Task: estimate the PBE+SOC result for CaHgAsI (Pmm2).
Answer: calculated smallest direct gap 1.590 eV

Task: estimate the PBE result for ordered Hg0.5Zn0.5S (P3m1, no. 156) (remark: without LO-TO splitting).
Answer: top optical phonon 307 cm⁻¹